| formula | space group | method | remark | net magnetization [μ_B/atom] |
|---|---|---|---|---|
| GdCd7Zn8GeTe7Se8 | No. 160 | r2SCAN+rVV10 | the magnetic order is undecided | 0.25 |
| IrSb2 | No. 205 | r2SCAN+rVV10 | - | 0.00 |